Simulation summary

## keatite (SiO2) in P43212
G0W0@r²SCAN results
calculated spin-orbit-corrected G0W0 minimum direct gap: 9.60 eV
calculated energy difference between the lowest direct and fundamental quasiparticle gaps (G₀W₀ including spin–orbit coupling): 0.04 eV

## Hf2TiO6 in P21/c
G0W0@r²SCAN (with r²SCAN's spin-orbit coupling added) results
calculated spin-orbit-corrected G0W0 minimum direct gap: 5.23 eV
calculated energy difference between the lowest direct and fundamental quasiparticle gaps (G₀W₀ including spin–orbit coupling): 0.02 eV

## PbSr3SeS3 in Pm-3m, #221
G0W0@r²SCAN (with r²SCAN's spin-orbit coupling added) results
calculated spin-orbit-corrected G0W0 minimum direct gap: 1.36 eV
calculated energy difference between the lowest direct and fundamental quasiparticle gaps (G₀W₀ including spin–orbit coupling): 0.00 eV

## Ga2GeTe in I-42d
G0W0@r²SCAN (with r²SCAN's spin-orbit coupling added) results
calculated spin-orbit-corrected G0W0 minimum direct gap: 1.01 eV
calculated energy difference between the lowest direct and fundamental quasiparticle gaps (G₀W₀ including spin–orbit coupling): 0.00 eV

## MoO2F2 in Cmcm
G0W0@r²SCAN (with r²SCAN's spin-orbit coupling added) results
calculated spin-orbit-corrected G0W0 minimum direct gap: 6.69 eV
calculated energy difference between the lowest direct and fundamental quasiparticle gaps (G₀W₀ including spin–orbit coupling): 1.17 eV

## AlCdMgBiTe2 in P3m1, #156
G0W0@r²SCAN (with r²SCAN's spin-orbit coupling added) results
calculated spin-orbit-corrected G0W0 minimum direct gap: 0.74 eV
calculated energy difference between the lowest direct and fundamental quasiparticle gaps (G₀W₀ including spin–orbit coupling): 0.00 eV

## MoSiN4 in R3m, #160
G0W0@r²SCAN (with r²SCAN's spin-orbit coupling added) results
calculated spin-orbit-corrected G0W0 minimum direct gap: 2.46 eV
calculated energy difference between the lowest direct and fundamental quasiparticle gaps (G₀W₀ including spin–orbit coupling): 0.07 eV

## CaMg2Bi2 in P-3m1
G0W0@r²SCAN (with r²SCAN's spin-orbit coupling added) results
calculated spin-orbit-corrected G0W0 minimum direct gap: 0.94 eV
calculated energy difference between the lowest direct and fundamental quasiparticle gaps (G₀W₀ including spin–orbit coupling): 0.00 eV

## BiAgP2Se6 in R3, #146
G0W0@r²SCAN (with r²SCAN's spin-orbit coupling added) results
calculated spin-orbit-corrected G0W0 minimum direct gap: 2.14 eV
calculated energy difference between the lowest direct and fundamental quasiparticle gaps (G₀W₀ including spin–orbit coupling): 0.09 eV

## Ta2BaO6 in P4/mmm, #123
G0W0@r²SCAN (with r²SCAN's spin-orbit coupling added) results
calculated spin-orbit-corrected G0W0 minimum direct gap: 4.22 eV
calculated energy difference between the lowest direct and fundamental quasiparticle gaps (G₀W₀ including spin–orbit coupling): 0.34 eV

## Hg2GeTe4 in I-4, #82
G0W0@r²SCAN (with r²SCAN's spin-orbit coupling added) results
calculated spin-orbit-corrected G0W0 minimum direct gap: 0.60 eV
calculated energy difference between the lowest direct and fundamental quasiparticle gaps (G₀W₀ including spin–orbit coupling): 0.00 eV

## YSc(BO3)2 in R-3
G0W0@r²SCAN (with r²SCAN's spin-orbit coupling added) results
calculated spin-orbit-corrected G0W0 minimum direct gap: 8.03 eV
calculated energy difference between the lowest direct and fundamental quasiparticle gaps (G₀W₀ including spin–orbit coupling): 0.00 eV

## Bi2CaBa2 in Pnma, #62
G0W0@r²SCAN (with r²SCAN's spin-orbit coupling added) results
calculated spin-orbit-corrected G0W0 minimum direct gap: 0.63 eV
calculated energy difference between the lowest direct and fundamental quasiparticle gaps (G₀W₀ including spin–orbit coupling): 0.00 eV

## BiLiO3 in R-3, #148
G0W0@r²SCAN (with r²SCAN's spin-orbit coupling added) results
calculated spin-orbit-corrected G0W0 minimum direct gap: 3.16 eV
calculated energy difference between the lowest direct and fundamental quasiparticle gaps (G₀W₀ including spin–orbit coupling): 0.20 eV

## Tl2ReTcS4 in P1
G0W0@r²SCAN (with r²SCAN's spin-orbit coupling added) results
calculated spin-orbit-corrected G0W0 minimum direct gap: 1.70 eV
calculated energy difference between the lowest direct and fundamental quasiparticle gaps (G₀W₀ including spin–orbit coupling): 0.14 eV

## Sr2OCl2 in Ibam, #72
G0W0@r²SCAN (with r²SCAN's spin-orbit coupling added) results
calculated spin-orbit-corrected G0W0 minimum direct gap: 5.86 eV
calculated energy difference between the lowest direct and fundamental quasiparticle gaps (G₀W₀ including spin–orbit coupling): 0.03 eV

## In2MgSiP4 in I-4, #82
G0W0@r²SCAN (with r²SCAN's spin-orbit coupling added) results
calculated spin-orbit-corrected G0W0 minimum direct gap: 2.23 eV
calculated energy difference between the lowest direct and fundamental quasiparticle gaps (G₀W₀ including spin–orbit coupling): 0.00 eV

## Ge4Si5O18 in C2, #5
G0W0@r²SCAN (with r²SCAN's spin-orbit coupling added) results
calculated spin-orbit-corrected G0W0 minimum direct gap: 8.44 eV
calculated energy difference between the lowest direct and fundamental quasiparticle gaps (G₀W₀ including spin–orbit coupling): 0.12 eV

## wurtzite AlN
G0W0@r²SCAN results
calculated spin-orbit-corrected G0W0 minimum direct gap: 6.37 eV
calculated energy difference between the lowest direct and fundamental quasiparticle gaps (G₀W₀ including spin–orbit coupling): 0.00 eV

## wolframite-type TaGaO4 in P2/c, #13
G0W0@r²SCAN (with r²SCAN's spin-orbit coupling added) results
calculated spin-orbit-corrected G0W0 minimum direct gap: 5.77 eV
calculated energy difference between the lowest direct and fundamental quasiparticle gaps (G₀W₀ including spin–orbit coupling): 0.18 eV

## ZnIn3As3Te in R3m
G0W0@r²SCAN (with r²SCAN's spin-orbit coupling added) results
calculated spin-orbit-corrected G0W0 minimum direct gap: 0.62 eV
calculated energy difference between the lowest direct and fundamental quasiparticle gaps (G₀W₀ including spin–orbit coupling): 0.00 eV

## PtZrGe in P63mc, #186
G0W0@r²SCAN (with r²SCAN's spin-orbit coupling added) results
calculated spin-orbit-corrected G0W0 minimum direct gap: 0.62 eV
calculated energy difference between the lowest direct and fundamental quasiparticle gaps (G₀W₀ including spin–orbit coupling): 0.21 eV

## HgCsSbTe3 in Pmn21, #31
G0W0@r²SCAN (with r²SCAN's spin-orbit coupling added) results
calculated spin-orbit-corrected G0W0 minimum direct gap: 1.57 eV
calculated energy difference between the lowest direct and fundamental quasiparticle gaps (G₀W₀ including spin–orbit coupling): 0.00 eV

## Cd2SbI in I-42d, #122
G0W0@r²SCAN (with r²SCAN's spin-orbit coupling added) results
calculated spin-orbit-corrected G0W0 minimum direct gap: 1.39 eV
calculated energy difference between the lowest direct and fundamental quasiparticle gaps (G₀W₀ including spin–orbit coupling): 0.00 eV

## LuB3O6 in R3c, #161
G0W0@r²SCAN (with r²SCAN's spin-orbit coupling added) results
calculated spin-orbit-corrected G0W0 minimum direct gap: 8.17 eV
calculated energy difference between the lowest direct and fundamental quasiparticle gaps (G₀W₀ including spin–orbit coupling): 0.16 eV

## TlKS in Pnma, #62
G0W0@r²SCAN (with r²SCAN's spin-orbit coupling added) results
calculated spin-orbit-corrected G0W0 minimum direct gap: 2.92 eV
calculated energy difference between the lowest direct and fundamental quasiparticle gaps (G₀W₀ including spin–orbit coupling): 0.05 eV

## Ag3YSe3 in R-3, #148
G0W0@r²SCAN (with r²SCAN's spin-orbit coupling added) results
calculated spin-orbit-corrected G0W0 minimum direct gap: 1.56 eV
calculated energy difference between the lowest direct and fundamental quasiparticle gaps (G₀W₀ including spin–orbit coupling): 0.00 eV

## SnGeS4 in I-42m, #121
G0W0@r²SCAN (with r²SCAN's spin-orbit coupling added) results
calculated spin-orbit-corrected G0W0 minimum direct gap: 2.70 eV
calculated energy difference between the lowest direct and fundamental quasiparticle gaps (G₀W₀ including spin–orbit coupling): 0.26 eV

## Ba2HfO4 in I4/mmm
G0W0@r²SCAN (with r²SCAN's spin-orbit coupling added) results
calculated spin-orbit-corrected G0W0 minimum direct gap: 5.48 eV
calculated energy difference between the lowest direct and fundamental quasiparticle gaps (G₀W₀ including spin–orbit coupling): 0.16 eV

## Bi2AlCs3 in P21/c, #14
G0W0@r²SCAN (with r²SCAN's spin-orbit coupling added) results
calculated spin-orbit-corrected G0W0 minimum direct gap: 1.35 eV
calculated energy difference between the lowest direct and fundamental quasiparticle gaps (G₀W₀ including spin–orbit coupling): 0.07 eV

## Pb3Na2Cl8 in C2/m, #12
G0W0@r²SCAN (with r²SCAN's spin-orbit coupling added) results
calculated spin-orbit-corrected G0W0 minimum direct gap: 5.07 eV
calculated energy difference between the lowest direct and fundamental quasiparticle gaps (G₀W₀ including spin–orbit coupling): 0.00 eV

## PON in R32, #155
G0W0@r²SCAN results
calculated spin-orbit-corrected G0W0 minimum direct gap: 8.60 eV
calculated energy difference between the lowest direct and fundamental quasiparticle gaps (G₀W₀ including spin–orbit coupling): 0.16 eV